When CdSe in Pm3̄n is calculated with r2SCAN+rVV10, the field gradient Vzz (Cd) is -6.72 ×10²¹ V/m², the field gradient's asymmetry (Cd) is 0.00, the field gradient Vzz (Se) is 1.86 ×10²¹ V/m² and the field gradient's asymmetry (Se) is 0.00.

We ran r2SCAN+rVV10 on K₂TlBSe₃ in P2₁/m and found that its electrons per atom (filled shells, Se 4p) is 4.6 and its band centre from the valence band top (filled shells, Se 4p) is -1.75 eV.

When Ca₃Ti₂O₇ in Cmcm is calculated with r2SCAN shifted to the HSE06 gap, the onset of direct absorption at 1 per μm is 4.05 eV, the calculated onset above band gap is 0.25 eV, the onset of direct absorption at 10 per μm is 4.58 eV, the direct absorption at 589 nm is 0.00 per μm and the efficiency of an ideal solar cell 0.5 μm thick by direct absorption is 0.1 %.

When Ta₂Te₃ in C2/m is calculated with r2SCAN+rVV10, the elastic constant (C44) is 55.4 GPa, the elastic constant (C55) is 6.8 GPa, the elastic constant (C66) is 14.8 GPa, the elastic constant (C15) is 0.5 GPa, the elastic constant (C25) is 3.0 GPa and the elastic constant (C35) is 5.6 GPa.